Simulation summary

crystal	system	functional	remark	result
CH3O* on Cl-precovered Mo(110), 8.9 Cl nm⁻²	simulation cell of 1.12 nm² in the surface plane	rev-vdW-DF2	the layer rearranges into a higher form than its reference, and a lower one may exist	net Bader charge of the adsorbate -0.55 e; change in work function due to adsorption -0.40 eV; top harmonic vibrational frequency of the adsorbed species 3046 cm⁻¹
zinc blende silicon carbide	Be substituting for C, neutral charge state, spin magnetic moment 2 μ_B	PBEsol (partly with r²SCAN force constants) + T-matrix	not checked against measurements; leaves out scattering by the defect's spin or reorientation; from a small supercell, whose images affect the defect strongly	lowest resonance frequency of phonon scattering from scattering phase shifts, sharp and broad resonances alike 3.8 THz
BH2 + NiPr2 dissociation channel of the isolated BH2(NiPr2) molecule	-	B2GP-PLYP-D3(BJ)//ωB97X-D3(BJ)	not checked against measurements	0 K bond dissociation energy 5.52 eV
α-quartz SiO2(10-10) with 7.6 vicinal silanols per nm²	etch step (*O)2SiF2 + HF(g) + NH3(g) → (*O)SiF3 + *OH + NH3(g) (HF breaking the Si-O back bond, with NH3 as the proton's relay; once the site has reacted with 1 HF), 1.31 nm² cell	RPBE//r²SCAN+rVV10	r2SCAN+rVV10 missed its lab check on barriers; a lower path may exist	TS energy relative to isolated reactants 0.19 eV; reverse barrier from the adsorbed products 0.15 eV